DFT results

* V2WMoSi8 in P2/m: HSE06 hybrid DFT density of electronic states g(E) within roughly 0.4 eV on either side of the Fermi level 0.263 states/eV per atom
* Ag3Cu4 in Fmmm: DFT (PBEsol) (remark: doubtful) density of electronic states g(E) within roughly 0.4 eV on either side of the Fermi level 0.306 states/eV per atom
* CrMo2Co5 in Cmmm: optB88-vdW density of electronic states g(E) within roughly 0.4 eV on either side of the Fermi level 1.118 states/eV per atom, DOS spin polarization near E_F -2.82 %, maximum atom-resolved spin moment 0.596 μB
* TaWMo2C4 in P3m1, neutral tantalum vacancy, 32-atom cell: DFT (PBEsol) density of electronic states g(E) within roughly 0.4 eV on either side of the Fermi level 0.240 states/eV per atom
* TiPdGe in P-62m, antimony on the palladium site, 1 in 9: HSE12s density of electronic states g(E) within roughly 0.4 eV on either side of the Fermi level 0.486 states/eV per atom
* WVO4 in Pmn21: HSE06 hybrid DFT density of electronic states g(E) within roughly 0.4 eV on either side of the Fermi level 0.108 states/eV per atom, DOS spin polarization near E_F 32.53 %, maximum atom-resolved spin moment 1.517 μB
* Ca3Pt2Rh2Ge4 in C2/m: HSE06 hybrid DFT density of electronic states g(E) within roughly 0.4 eV on either side of the Fermi level 0.308 states/eV per atom
* Ru2Ni3CuAl6 in P4mm, neutral Cu-on-Al antisite (site 1 of 6), 48-atom cell: r2SCAN meta-GGA density of electronic states g(E) within roughly 0.4 eV on either side of the Fermi level 0.437 states/eV per atom
* Hf3NbCo8 in R3m, neutral cobalt-on-hafnium antisite defect (next to 12 Co, 3 Hf and 1 Nb), 36-atom cell: r2SCAN meta-GGA density of electronic states g(E) within roughly 0.4 eV on either side of the Fermi level 0.943 states/eV per atom, DOS spin polarization near E_F -22.69 %, total spin moment m_s of the cell 28.66 μB, maximum atom-resolved spin moment 1.732 μB
* Sn5Ge11 in Cm, phosphorus on the tin site (site 1 of 5), 1 in 15: r2SCAN meta-GGA density of electronic states g(E) within roughly 0.4 eV on either side of the Fermi level 0.117 states/eV per atom
* Hf2Ge in I4/mcm, gold on the hafnium site, 1 in 16: OFR2 density of electronic states g(E) within roughly 0.4 eV on either side of the Fermi level 0.546 states/eV per atom
* La2Au3AgSi4 in P-4m2, neutral interstitial oxygen atom, 30-atom cell: r2SCAN+rVV10 density of electronic states g(E) within roughly 0.4 eV on either side of the Fermi level 0.305 states/eV per atom
* K2PdNiH6 in P-3m1: MS-PBEl density of electronic states g(E) within roughly 0.4 eV on either side of the Fermi level 0.097 states/eV per atom
* TaNb2VN4 in P-6m2, neutral Ta-on-V antisite, 32-atom cell: r2SCAN meta-GGA density of electronic states g(E) within roughly 0.4 eV on either side of the Fermi level 0.125 states/eV per atom
* NbSn2S4Se2 in C2/m: rev-vdW-DF2 density of electronic states g(E) within roughly 0.4 eV on either side of the Fermi level 0.316 states/eV per atom
* NiCu2Al2 in R-3m, lithium on the nickel site, 1 in 7: r2SCAN meta-GGA density of electronic states g(E) within roughly 0.4 eV on either side of the Fermi level 0.498 states/eV per atom
* Ta2Nb2MoSe10 in Cm: rVV10 density of electronic states g(E) within roughly 0.4 eV on either side of the Fermi level 0.602 states/eV per atom
* Ba2ScIrO6 in Fm-3m: r2SCAN+rVV10 density of electronic states g(E) within roughly 0.4 eV on either side of the Fermi level 0.284 states/eV per atom, DOS spin polarization near E_F -80.77 %, maximum atom-resolved spin moment 0.942 μB
* TiCoSi in P-62m, Au substituting for Si (next to 6 Co and 3 Ti), 16.7% Au: HSE06 hybrid DFT (remark: doubtful: the average over energy may be far from the value at the Fermi level itself, and can even change the other way) density of electronic states g(E) within roughly 0.4 eV on either side of the Fermi level 0.387 states/eV per atom
* Ti3CuAg2S8 in R-3m: HISS+SOC density of electronic states g(E) within roughly 0.4 eV on either side of the Fermi level 0.243 states/eV per atom, alloy formation enthalpy from the R-3m parent compounds Ti3Cu3S8 and Ti3Ag3S8 14.43 meV per atom
* Pt5Pd3 in R-3m, copper on the palladium site, 1 in 12: DFT (PBEsol) density of electronic states g(E) within roughly 0.4 eV on either side of the Fermi level 1.515 states/eV per atom
* Zr2ZnSi in C2, molybdenum on the zirconium site (next to 3 Si and 4 Zn), 1 in 14: HSE06 hybrid DFT density of electronic states g(E) within roughly 0.4 eV on either side of the Fermi level 0.452 states/eV per atom
* Sc2RhIn8 in P4/mmm, neutral indium interstitial, 33-atom cell: r2SCAN meta-GGA density of electronic states g(E) within roughly 0.4 eV on either side of the Fermi level 0.401 states/eV per atom
* YNp3Sb4 in Pm-3m: DFT (PBEsol) density of electronic states g(E) within roughly 0.4 eV on either side of the Fermi level 2.706 states/eV per atom, DOS spin polarization near E_F 93.54 %, arithmetic mean of the Voigt and Reuss shear moduli 27.86 GPa, Hill-averaged Young's modulus 73.55 GPa, largest normal-mode wavenumber at the simulation cell's Brillouin-zone center 174.0 1/cm, maximum atom-resolved spin moment 3.612 μB